Crystal & Space group & System & Functional & Computed band gap [eV] \\
\hline
ZnAl6SnN8 & Pm, #6 & -4.5% uniaxial strain along [010], other dimensions held & HSE06@PBE & 3.6 \\